Calculated properties

formula	space group	theory	remark	total magnetic moment per atom [μB/atom]
MnBe2C2	P-3m1, trigonal	r²SCAN+rVV10	-	0.00
NaCuHfS3	Cmcm	HSEsol	-	0.00
Sc2RhIn8	P4/mmm, tetragonal	r2SCAN meta-GGA	-	0.00
HoCd	Pm-3m, cubic	r2SCAN meta-GGA	4f moments left out	0.00
full-Heusler Co2ZrGa	Fm-3m, cubic	DFT (PBE)	-	0.25
Rb2KYF6	R-3, rhombohedral	r2SCAN meta-GGA	-	0.00
FeGa2O4	I4_1/amd, tetragonal	r²SCAN+U+rVV10	-	0.00
Ti6RhSb	Pm-3, cubic	DFT (PBE)	-	0.00
Cs3NiO2(CO3)	P-1, triclinic	r²SCAN+U	-	0.00
Ni2TlP2	I4/mmm, tetragonal	r²SCAN+rVV10	-	0.00
Hf3Ni2Rh3B	P-62m, hexagonal	r2SCAN meta-GGA	-	0.00
NbTeI	C2/m, monoclinic	r²SCAN+rVV10	-	0.00
BaI2	P-3m1, trigonal	r2SCAN meta-GGA	-	0.00
Ni2Fe5RuO12	R32, rhombohedral	r²SCAN+U	-	0.00
Ca2CoNiGe4	Amm2, orthorhombic	r2SCAN meta-GGA	-	0.00
VFe2Rh	F-43m, cubic	r2SCAN meta-GGA	-	1.22
CaAl2Se4	Cccm, orthorhombic	r2SCAN meta-GGA	-	0.00
Cs9GdTe6	Cm	DFT (PBE)	-	0.44
Li3AuO2	Ibam, orthorhombic	r2SCAN meta-GGA	-	0.00
NaC7	P2/m, monoclinic	r²SCAN+rVV10	-	0.00
Tl2HfCl6	Fm-3m, cubic	HSEsol	-	0.00
Sr5CaSn3	Imm2, orthorhombic	DFT (PBE)	-	0.00
TiNbCo	Fmmm, orthorhombic	DFT (PBE)	-	0.00
RbNa2AuS2	Pnnm	HSE06 hybrid DFT	-	0.00
PbC2O4	P-1, triclinic	r²SCAN+rVV10	-	0.00
CuS2	P4_2/mnm, tetragonal	r2SCAN meta-GGA	-	0.00
ReMnB	Pnma	DFT (PBE)	-	0.00
NaMg2PCl2	R-3m	r²SCAN+rVV10	-	0.00
Tl3U4O12	Im-3m, cubic	r2SCAN meta-GGA	-	0.00
CsMnF4	P4/mbm, tetragonal	r²SCAN+rVV10	the magnetic order is undecided	0.67
NiMnSnS4	P2/m	r2SCAN meta-GGA	the magnetic order is undecided	0.43
OsReCl6	P-31m, trigonal	r2SCAN meta-GGA	-	0.06